First-principles data

amorphous InGaZnO4, O atom (bonded to 1 In, 2 Ga and 1 Zn at 1.83 to 2.45 Å), defect-free, quenched sample 7 by r2SCAN meta-GGA (remark: such values missed their lab check; a learned potential made the glass; the sign means little, as η is near 1) -> nuclear quadrupole coupling constant C_Q of ¹⁷O 4.33 MHz, asymmetry parameter η of the electric field gradient tensor 0.91